Calculated properties

With r2SCAN meta-GGA, we obtain for an O atom (bonded to 3 In; 3.33 Å from the defect) at an O vacancy holding two H (charge 0; as two H on metals; the missing O was bonded to 4 In; nearest metals In at 2.2 Å, In at 2.2 Å, In at 2.3 Å, In at 2.4 Å and Ga at 3.7 Å) in amorphous indium gallium oxide with an atomic In:Ga ratio of 2:1 (remark: not checked against measurements; a learned potential made the glass; with the core hole its sign may differ) an O 1s binding energy shift in the initial-state approximation, relative to the O mean in the pristine film of 0.14 eV and an initial-state contribution to the O 1s binding energy shift, referenced to the same atom with no defect present of 0.22 eV. With r2SCAN meta-GGA, we obtain for an O atom (neighbours In at 2.07 Å (which has 5 O), In at 2.10 Å (5 O), In at 2.12 Å (6 O), Zn at 2.19 Å (4 O)) in amorphous indium zinc oxide with an atomic In:Zn ratio of 5:1 (pristine, quenched model 4) (remark: not checked against measurements; a learned potential made the glass) an O 1s binding energy shift in the initial-state approximation, relative to the O mean in the pristine film of 0.26 eV. Calculations on the reaction Ru(C2H5)Cp(CO)2* → RuCp(CO)2* + C2H5* on Ru(10-15) precovered with 8.9 O per nm² (periodic surface cell of 1.69 square nanometres) with harmonic transition-state theory on optB88-vdW//rev-vdW-DF2 (remark: the same calculation in rev-vdW-DF2 missed its lab check on clean surfaces' barriers; the layer rearranges into a higher form than its reference, and a lower one may exist; the layer has a lower arrangement that the search missed; the program warned about an electronic state; the search may have missed a lower arrangement of the layer; may be too fast, as any rise to the separated fragments isn't counted) yield a log₁₀ of the forward rate constant k_f (s⁻¹) at 200 °C of 2.5, a log₁₀ of the forward rate constant k_f (s⁻¹) at 300 °C of 4.6 and a log₁₀ of the forward rate constant k_f (s⁻¹) at 400 °C of 6.0. With r2SCAN+rVV10, we obtain for a freestanding corundum-type Ga₂O₃ (α phase, R3̄c) nanosheet with (101̄0) faces and a thickness of 7 cation layers (indexed with a = 5.0 Å, b = 5.0 Å, c = 13.4 Å, no adsorbates) (remark: not checked against measurements; it may have no barrier to the lower form; only metastable) a specific surface energy (mean of both faces) of 2.02 J/m², an energy relative to bulk β (C2/m) of 602.6 meV per cation, an excess energy over the most stable geometry identified for the same slab of 17 meV per cation and a size of the vacuum-level shift from one face to the other of 0.00 eV. With PBEsol ΔSCF on r2SCAN+rVV10 geometries, we obtain for an N atom (in a molecule with no bond to the surface; bonded to 2 C and Ta; N-C 1.45 Å, N-Ta 1.98 Å) of intact adsorbed Ta(NMe2)5 on hydroxyl-terminated α-Al₂O₃(0001) at a bridging OH coverage of 15.3 nm⁻² (adsorption density 0.73 nm⁻²) (remark: not checked against measurements) a core-level N 1s binding-energy shift (relative to N bonded to 2 C and Ta in gaseous Ta(NMe2)5, 1.45, 1.45 and 1.98 Å from its heavy neighbours) of -0.61 eV. Calculations on the etch step (*Si)SiBr3 + Br(g) → *Si• + SiBr4(g) (Br• breaking the last Si-Si back bond; once the site has reacted with 2 HBr) on mono-H-terminated Si(111), one H per top-layer Si (in-plane supercell area: 1.15 nm2) with HSE06-D3(BJ)//r2SCAN+rVV10 (remark: this method missed its lab check on barriers; its electronic state is in doubt; semilocal DFT tends to lower or remove radicals' barriers; the path was followed in a higher electronic state; without the halogen atom's spin-orbit coupling) yield a transition state energy with respect to the separated reactants of 0.50 eV. Calculations on an In atom (bonded to 6 O; 2.83 Å from the defect) at interstitial H (charge -1; as a hydroxyl; nearest metals Zn at 2.3 Å, Zn at 2.5 Å, In at 2.6 Å, In at 2.6 Å and In at 2.8 Å) in amorphous indium zinc oxide with an atomic In:Zn ratio of 1:2 with HSE06 on r2SCAN geometries (remark: such values missed their lab check, which had only other elements; a learned potential made the glass; it may ionize in a larger cell; metals trap two of the electrons, and in HSE06 such forms are almost never as stable as charge +1; includes a lasting rearrangement of the glass) yield a ¹¹⁵In nuclear quadrupole coupling constant (C_Q) of -200 MHz. Calculations on the SiH₂I₂/AlN(101̄0) adsorption system with a bare substrate (coverage 1.08 per nm², reacted: split into SiH2I (on Al and N) and I (on Al), 1 I-Si bond opened) with rev-vdW-DF2//r2SCAN+rVV10 (remark: not checked against measurements; other products may be lower) yield an adsorption energy of the reacted state relative to the gas-phase molecule (negative if exothermic) of -3.61 eV. Calculations on PF₃ adsorbed on the Al/Ru-terminated RuAl(110) surface with rev-vdW-DF2 yield a shortest P–Ru bond length between adsorbate and surface of 2.19 Å and an intra-adsorbate F–P bond length of 1.59 Å. Calculations on the gas-phase dissociation Fe(CO)4(PMe3) → Fe(CO)4 + PMe3 with ωB97M-V//ωB97X-D3(BJ) (remark: not checked against measurements; the double hybrid and the other functionals disagree; a ground state's spin is unsure) yield a bond cleavage energy at 0 K of 1.86 eV. Calculations on an NbOI2-type monolayer of TaOClBr (Cl and Br on alternate bridges, with the metals paired across Cl) (relaxed from a polar start) with DFT (PBEsol) (remark: the same calculation in r2SCAN+rVV10 missed its lab check; it has no polar well) yield a metal off-center displacement along the metal–oxygen chain axis of 0.000 Å. Calculations on a pair made of P on the C site and Cl on the C site in 4H-CSi (P6₃mc, No. 186) (4H polytype, charge -1, spin 1/2, on the hexagonal site of C and the quasi-cubic site of C, about C1 symmetry, nucleus: Si with 4 C at 1.88 to 1.89 Å, 2.68 Å from the atom with the most spin) with r2SCAN on HSE06 geometries (remark: probably depends on the cell's size; rough, as it's sensitive to the k-mesh; the isotropic part lacks core polarization) yield a Fermi-contact hyperfine coupling a for silicon-29 of -35.3 MHz and a silicon-29 dipolar hyperfine coupling constant (A∥ − A_iso)/2 of -1.70 MHz. With ωB97M-V//ωB97X-D3(BJ), we obtain for the product adduct in the gas-phase ligand-exchange reaction of RuH(O)F₃ with BH₃ to give RuH₂(O)F₂ and BH₂F (spin multiplicity 1) (remark: not checked against measurements; a species has a lower, rearranged form) an enthalpy relative to the separated reactants at 298 K of -215.0 kJ mol⁻¹. With optB86b-vdW on r2SCAN geometries, we obtain for Cd diffusion via vacancies in CTi (Fm3̄m, No. 225) (replacing carbon, with a carbon-site vacancy as its partner) (remark: the same calculation in r2SCAN missed its lab check) an activation energy of diffusion at a fixed vacancy concentration of 3.02 eV. Calculations on solid Ce2(dme)3(hfac)6 (molecular crystal, sp. gr. P21/c, Z_prim = 2, one ordered configuration of the disordered crystal) with r2SCAN+rVV10//rev-vdW-DF2 (remark: the same calculation in rev-vdW-DF2 missed its lab check on differences between like compounds) yield an electronic energy change on sublimation (no vibrational terms) of 287.1 kJ mol⁻¹ and a ΔH_sub(298 K) estimated as ΔE_static − 2RT of 282.1 kJ mol⁻¹. With HSE06 hybrid DFT, we obtain for interstitial Ti in zinc-blende ZnS (F-43m) (remark: a lower state may be missing; a further charge may be stable; this method missed its lab check) a minimum stable charge q_min of 0.00 e. Calculations on Ca on the Sn site in tetragonal rutile O₂Sn (spin magnetic moments of 1 and 0 μB in charge states -1 and -2, respectively) with HSE06 + one-dimensional multiphonon theory (remark: the carrier changes its orbital on the way; from an extrapolated curve; near or past the s-wave limit, so it only shows fast capture; such values missed their lab check badly, and real capture can be far faster) yield a hole trapping cross-section at 300 K, direct multiphonon mechanism, trap charge -2 before capture of 2.3e-12 cm², a hole trapping cross-section at 150 K, direct multiphonon mechanism, trap charge -2 before capture of 5.3e-12 cm², a hole trapping cross-section at 450 K, direct multiphonon mechanism, trap charge -2 before capture of 1.4e-12 cm², a direct multiphonon rate coefficient for hole capture at T = 300 K into the defect with initial charge q = -2 of 2.3e-05 cm³/s and a thermal activation energy of σ_p near 300 K, hole capture by the defect in charge state -2 of -0.03 eV. Calculations on the gas-phase dissociation GaCl2(hmds)⁺ → GaCl(hmds) + Cl⁺ (hmds: bis(trimethylsilyl)amido) with ωB97M-V//ωB97X-D3(BJ) (remark: not checked against measurements) yield an E_diss at 0 K of 8.86 eV. Calculations on a Ga atom (with a share of the trapped electrons; neighbours O at 1.84, 1.90 and 1.99 Å; nearest metal In at 2.82 Å; 1.6 Å from the defect) at an O vacancy with one H 2.3 Å away (charge -1; as H on metal; the missing O was bonded to 4 In; the metals nearest to the vacant site are Ga at 1.6 Å, In at 2.2 Å, In at 2.3 Å, In at 2.6 Å and In at 3.7 Å) in amorphous indium gallium oxide with an atomic In:Ga ratio of 3:1 with LAK ΔSCF on r2SCAN geometries (remark: not checked against measurements; a learned potential made the glass; it may ionize in a larger cell; metals trap two of the electrons, and in HSE06 such forms are almost never as stable as charge +1; without the cell's charged background, about 0.2 eV higher per unit of positive charge) yield a ΔE_B(Ga 2p) with respect to the pristine-film Ga average of -0.55 eV. With binary-encounter-Bethe (BEB) theory on G0W0 levels//ωB97X-D3(BJ), we obtain for gaseous Rh(OMe)2 (name: dimethoxorhodium) (remark: not checked against measurements) a total electron ionization cross section at 70 eV of 16.0 Å², a total electron ionization cross section at 100 eV of 15.9 Å², a total electron ionization cross section at 200 eV of 13.2 Å², a total electron ionization cross section at 500 eV of 8.03 Å² and a total electron ionization cross section at 1000 eV of 4.94 Å². With DD-r2SCAN, we obtain for C on O's site next to interstitial Na in α-quartz SiO2 (P3221) (in its lowest form at each charge) (remark: not checked against measurements) a (−1/0) level relative to the valence band maximum of 6.23 eV, a pressure coefficient of ε(0/-1) − E_V of 10 meV/GPa and a d[E_C − ε(0/-1)]/dP of 119 meV/GPa. Calculations on CH₃CNHCH adsorbed on the Co/Si-terminated CoSi₂(110) surface with rev-vdW-DF2 yield a d(C–C) in the adsorbate of 1.50 Å. With RPBE//rev-vdW-DF2, we obtain for the reaction AlH(Cp)* → Al(Cp)* + H* on Al/Cu-terminated θ-CuAl2(101) (remark: no saddle, as the path falls straight to the products) a maximum energy along the proposed reaction path, relative to the adsorbed reactant of 0.23 eV. Calculations on the metal atom (of those within 4 Å) whose 1s level changes most at interstitial H (charge +1) in amorphous In-Ga-Zn oxide (In:Ga:Zn = 3:1:1) with HSE06 on r2SCAN geometries (remark: such values missed their lab check; a learned potential made the glass) yield a magnitude of the ⁷¹Ga quadrupole coupling constant C_Q, averaged over 4 sites where the metal is Ga of 21.7 MHz, a lowest absolute value of e²qQ/h (C_Q) for ⁷¹Ga among 4 such sites occupied by gallium of 16.4 MHz, a maximum absolute ⁷¹Ga quadrupolar coupling constant C_Q among 4 sites where that atom is Ga of 27.8 MHz and a standard deviation (1σ) of the magnitude of the ⁷¹Ga quadrupolar coupling constant C_Q over 4 sites where that atom is Ga of 4.7 MHz.